compound, space group, system, theory, remark, substitution energy [eV]
MgLaPd4In2, R-3m, "Pb substituting for Mg, 1 in 4", DFT-r2SCAN, -, 1.56
Ga4Al2PAs5, R3, "Se atom occupying an As lattice site (SeAs) (site 2 of 3), sublattice concentration 1/20", DFT-r2SCAN, -, 0.60
L12 Ni3Ge, -, "Mo atom occupying a Ge lattice site (MoGe), sublattice concentration 1/8", SevenNet-0 (machine-learned potential), -, 0.70
Zn8S4Se3Te, P3m1, "P atom occupying a S lattice site (PS) (site 3 of 4), sublattice concentration 1/12", r²SCAN+D4, doubtful: it includes the strain energy of another functional's geometry, 2.45
LuBi2O4At, P4/mmm, "Pb atom occupying a Bi lattice site (PbBi), sublattice concentration 1/8", r²SCAN+rVV10, doubtful: it includes the strain energy of another functional's geometry, 0.64
LiNbO2, P63/mmc, "Sc substituting for Nb, 1 in 8", DFT (LDA), doubtful: it includes the strain energy of another functional's geometry, -0.53
CaLa2Ni4Ga2, C2/m, "Mn atom occupying a Ni lattice site (MnNi) (4-fold site), sublattice concentration 1/12", r²SCAN+rVV10, doubtful: it includes the strain energy of another functional's geometry, 0.71
Ti2FeIr, Fm-3m, "Ni atom occupying a Fe lattice site (NiFe), sublattice concentration 1/8", PET-OMat-S (machine-learned potential), -, 0.13